Computed values

Crystal & Space group & Case & Functional & Ionisation energy [eV] & expt. \\
\hline
CaHF(110) surface & F$\bar{4}$3m, no. 216 & 7.6-Å-thick slab & DFT-PBE & 4.9 & - \\
rock-salt PbTe & Fm-3m & (110) surface, 13.6 Å film & PBE0@PBE & 5.3 & PbTe (Fm-3m): ionisation energy 5 eV (photoemission threshold) \\